When an In atom (bonded to 6 O; to 5 O without the defect; 3.79 Å from the defect) at an O vacancy holding two H (charge 0; as two H on metals; the missing O was bonded to 2 Ga and 1 Zn; nearest metals Ga at 1.9 Å, Zn at 2.1 Å, Ga at 2.2 Å, In at 3.4 Å and Ga at 3.7 Å) in InGaZnO4 (amorphous, low density, 5.24 g/cm³) is calculated with HSE06 on r2SCAN geometries (remark: such values missed their lab check, which had only other elements; a learned potential made the glass), the quadrupole coupling constant C_Q of ¹¹⁵In is 229 MHz.